DFT results

Crystal  Symmetry  Case  Functional  Result
SrZn2Ge2  C2/m  -  DFT (PBEsol)  ΔEf -0.4 eV/atom
Li6Cl2I3Br  P1  -  HSE06 hybrid DFT  calculated band gap Eg 5.2 eV
RhNi2AgAl4  P4/mmm, tetragonal  -  r2SCAN meta-GGA  phonon-limited in-plane resistivity ρab at 300 K 12.03 uOhm cm; phonon-induced electrical resistivity in the c direction at 300 K 13.18 uOhm cm; e-ph coupling constant 0.491; electronic MFP λe (T = 300 K) 10.15 nm
D0a TiCu3  -  -1.5% uniaxial strain along [100]  DFT (PBEsol)  calculated band gap Eg 0.0 eV
AlRhF6  R-3, rhombohedral  -3% uniaxial strain along [1-100]  vdW-DF-C09  average volume per atom 11 A^3/atom
K2Li2SeTe  P4mm  -  DFT (PBEsol)  θD from the mean sound velocity 237.5 K
MgPd2Cu  Fm-3m, cubic  -  DFT-LDA  compression modulus 157 GPa
CaAlSi  I41md, tetragonal  -  SevenNet-l3i5 (machine-learned potential)  compression modulus 57 GPa